Simulation summary

| formula | case | theory | remark | ¹⁷O quadrupolar coupling constant C_Q [MHz] |
|---|---|---|---|---|
| InGaZnO$_{4}$ in the amorphous phase | O atom (bonded to 2 In and 1 Zn; 3.15 Å from the defect) at interstitial H (charge +1; as a hydroxyl; nearest metals Zn at 2.2 Å, Zn at 2.4 Å, Zn at 2.7 Å, In at 2.7 Å and In at 2.9 Å) | HSE06 on r2SCAN geometries | such values missed their lab check; a learned potential made the glass | 3.21 |